Computed values

intermetallic PdCuAl<sub>2</sub> [P4/mmm], cobalt replacing copper, 1 in 8 / DFT-HSE06 / DOS near E<sub>F</sub> (about ±0.4 eV): 0.210 states/eV per atom
NbSe<sub>2</sub> (niobium selenide) [P6<sub>3</sub>/mmc] / rVV10 / DOS near E<sub>F</sub> (about ±0.4 eV): 0.652 states/eV per atom
Ga<sub>2</sub>BiSbO<sub>8</sub> [Cmmm] / DFT-r2SCAN / volume per atom: 11.2 Å^3/atom
Rh2Au3Zn4 [P-3m1] / PET-OMat-S (machine-learned potential) / G<sub>VRH</sub>: 41.18 GPa / Young's modulus (Voigt–Reuss–Hill average): 112.3 GPa / elastic tensor component C<sub>11</sub>: 222.3 GPa / elastic tensor component C<sub>12</sub>: 116.5 GPa / elastic tensor component C<sub>13</sub>: 95.35 GPa / elastic tensor component C<sub>33</sub>: 185.6 GPa
intermetallic CrPt<sub>7</sub> [Fm-3m], iron replacing platinum (next to 12 Pt), 3.57% Fe / PBEsol+DMFT / largest local d moment surviving at long times in the paramagnet: 3.837 μ_B / largest instantaneous d-shell magnetic moment: 4.011 μ_B
ZrTi<sub>2</sub>TaGe<sub>2</sub> (zirconium titanium tantalum germanide) [P4mm] / r2SCAN+SOC / DOS near E<sub>F</sub> (about ±0.4 eV): 0.664 states/eV per atom
BaGa<sub>2</sub>Ge<sub>2</sub> (barium gallium germanide) [Cmcm], (010) facet, 10.7 Å film / DFT-HSE06 (remark: doubtful: it includes the strain energy of another functional's geometry) / surface energy σ: 0.70 J m-2
InAl<sub>3</sub>P<sub>4</sub> (indium aluminum phosphide) [R3m], thallium replacing indium, 1 in 4 / DFT-HSE06 (remark: doubtful: it includes the strain energy of another functional's geometry) / ΔE<sub>sub</sub>: 1.09 eV
BaMg<sub>2</sub>AgGe (barium magnesium silver germanide) [I4mm], neutral germanium antisite on the silver site, 25-atom cell / DFT-r2SCAN / mean radial shift ⟨Δr⟩ of the defect's first neighbours (negative if inward): -0.030 angstrom / largest displacement of a host atom: 0.091 angstrom
intermetallic Ta<sub>3</sub>Pd<sub>2</sub> [I4/mmm], neutral tantalum vacancy (next to 5 Pd and 9 Ta), 25-atom cell, Pd-rich / PET-OMat-S (machine-learned potential) / E<sub>f</sub>: 2.36 eV
(100) intermetallic Ta<sub>8</sub>Pt surface [I4/mmm], 14.4 Å film / r2SCAN+SOC (remark: doubtful: it includes the strain energy of another functional's geometry) / surface energy σ: 3.34 J m-2
Ga<sub>3</sub>AlP<sub>3</sub>Sb [Amm2], neutral aluminum antisite on the phosphorus site (next to 4 Ga), 32-atom cell, from the pure elements / r2SCAN+D4 / E<sub>f</sub>: 2.52 eV